Simulation summary

Within r2SCAN+rVV10, P2S7U (Fddd, #70) is found to have a bulk modulus B of 18 GPa.
Within r²SCAN, BaCaPt2Zn2 (P-3m1, #164) is found to have a bulk modulus B of 65 GPa.
Within r²SCAN, La4CuIn3 (P4/mmm) is found to have a bulk modulus B of 50 GPa.
Within r²SCAN, AuCo4Ti5 (P4/mmm, #123) is found to have a bulk modulus B of 157 GPa.